First-principles data

crystal & space group & case & theory & remark & result \\
\hline
Cr3Si-type Mo$_{3}$Al & - & neutral Mo-on-Al antisite defect ($\mathrm{Mo_{Al}}$), 32-atom simulation cell & DFT-PBE & - & density of states within about 0.4 eV of the Fermi level 0.544 states/eV per atom \\
KNi2Se2 & I4/mmm & - & LAK & - & density of states within about 0.4 eV of the Fermi level 1.097 states/eV per atom \\
rhombohedral Co1 Ni1 Si4 & R-3m & neutral vacancy on the Co sublattice ($\mathrm{V_{Co}}$), 24-atom simulation cell & DFT-r2SCAN & - & density of states within about 0.4 eV of the Fermi level 0.234 states/eV per atom \\
tetragonal Fe1 Mn1 V2 & P4/mmm & - & DFT-r2SCAN & doubtful & density of states within about 0.4 eV of the Fermi level 0.737 states/eV per atom; spin polarisation near the Fermi level 21.41 %; largest spin moment on one atom 2.236 μB \\